With PBEsol, we obtain for L12 Ni3Pd (Pm-3m) a volume of 11.5 Å³ per atom.